Computed values

Calculations on NaInTe2 [I-42d] (light: 520, lifetime: 1, gap: HSE06, bands: semilocal) with a photovoltaic cell's simulation (drift-diffusion, with HSE06's gap and AMSET on r²SCAN's bands) yield a cell efficiency under the laser at 520 nm of 48.6 %, an open-circuit voltage under the laser at 520 nm of 1.53 V, a short-circuit current per watt under the laser at 520 nm of 374 mA/W and a fill factor under the laser at 520 nm of 85 %.

With r²SCAN, we obtain for NiGa [P213] a calculated band gap of 0.00 eV.

Calculations on Ba3SeO6 [R-3] with r²SCAN yield a shear modulus of 25 GPa and a Young's modulus of 71 GPa.

With r²SCAN, we obtain for a (100) slab of ordered Hf0.75Ti0.25C [Pm-3m] a surface energy of 1.80 J/m2.

Calculations on Mg3Fe9O15N [R3m] with r²SCAN yield a volume of 10.6 Å³/atom.

Calculations on Ta2PtSn3 [P2/m] with r²SCAN yield an energy of formation of -0.14 eV/atom.

Calculations on Re9Ge [Amm2] with r²SCAN yield a shear modulus of 124 GPa and a Young's modulus of 335 GPa.

Calculations on YAlSnO5 [Pbam] with r²SCAN+rVV10 yield a density of 5.66 g/cm³ and a cohesive energy of 6.20 eV/atom.

With r²SCAN, we obtain for Ag2ZnSiS4 [P1] a net moment of 0.00 μB/atom.

With r²SCAN+U, we obtain for ZnFeInO4 [P4122] a largest atomic moment of 3.83 μB, a magnetisation of 0.00 T and a lead of parallel spins over the best other order of -23 meV per magnetic atom.

Calculations on MnCoAl2 [P42/mmc] with r²SCAN yield an energy of formation of -0.39 eV/atom.

Calculations on LaGeO2(PO4) [P-1] with r²SCAN+rVV10 yield a calculated band gap of 2.88 eV.

Calculations on InSn2Sb [R3m] with r²SCAN+rVV10 yield an energy of formation of -0.08 eV/atom.

With r²SCAN, we obtain for MoIrAl3 [Fm-3m] a density of 8.30 g/cm³, an energy above competing phases of 135 meV/atom, a cohesive energy of 5.23 eV/atom and a states at Fermi level of 0.40 per eV per atom.

With r²SCAN, we obtain for ScCo3B2 [P6/mmm] a shear modulus of 144 GPa and a Young's modulus of 357 GPa.

With r²SCAN, we obtain for ScRhB [P-62m] a shear modulus of 108 GPa and a Young's modulus of 271 GPa.

Calculations on Mg2Cr3MoTe8 [R-3m] with HSE yield a calculated least direct gap of 1.23 eV.

With r²SCAN, we obtain for Y2Ga11O4 [R-3m] a volume of 17.5 Å³/atom.

Calculations on Cu3Zn2O5 [I4/mmm] with r²SCAN yield an energy of formation of -0.96 eV/atom.

With r²SCAN+rVV10, we obtain for CdTe [Pnma] an energy of formation of -0.48 eV/atom. In experiments on CdTe (F-43m), the formation enthalpy is -99.6 kJ/mol (298 K).

With r²SCAN, we obtain for Fe3TcO8 [C2] a largest atomic moment of 3.62 μB, a magnetisation of 0.00 T and a lead of parallel spins over the best other order of -123 meV per magnetic atom.

With r²SCAN, we obtain for Ti4CrMnInAl [Pmm2] a bulk modulus of 102 GPa.

With r²SCAN, we obtain for Ga2TaO3 [P2] an energy of formation of -2.03 eV/atom.

With r²SCAN, we obtain for La2V2Ge3 [Cmcm] a density of 6.45 g/cm³, an energy above competing phases of 133 meV/atom, a cohesive energy of 4.70 eV/atom and a states at Fermi level of 0.45 per eV per atom.

With r²SCAN, we obtain for Ti3W2B4C3 [P-6m2] an energy of formation of -0.74 eV/atom.

Calculations on Y2Be2[B2O6(OH)](OH)3 [P21] with r²SCAN+rVV10 yield a volume of 8.0 Å³/atom.

With r²SCAN+DMFT at 600 K with a fixed double counting, paramagnetic, we obtain for ZrNb3Cr2Mn6 [Cm] (double counting: fixed, bands: r2scan, kelvin: 600) a paramagnet's gap by DMFT of 0.0 eV, a paramagnet's largest lasting local moment along one axis by DMFT of 0.90 μB and a largest instantaneous local moment along one axis by DMFT of 2.27 μB.

With r²SCAN, we obtain for In2GeO2 [C2/m] a density of 5.76 g/cm³, an energy above competing phases of 12 meV/atom and a cohesive energy of 4.10 eV/atom.

With a learned potential, on a structure that the potential relaxed and DFT didn't, we obtain for Mg2BCO5NH2 [Ama2] a volume by a learned potential, on a structure that it relaxed and DFT didn't of 13.04 Å³ per atom, a formation energy by a learned potential, on a structure that it relaxed and DFT didn't of -1.983 eV per atom and an energy above rivals by a learned potential, on a structure that it relaxed and DFT didn't of 80 meV per atom.

With r²SCAN, we obtain for Hf2VN4 [Pnma] an energy of formation of -1.46 eV/atom.

Calculations on rhombohedral tetraaluminium tricarbide with r²SCAN+rVV10 yield an energy of formation of -0.23 eV/atom. In the lab, it shows a formation enthalpy of -209 kJ/mol (298 K).

Calculations on CaPd2O2(SeO4) [P-1] with r²SCAN (remark: the magnetic order is undecided) yield a net moment of 0.03 μB/atom.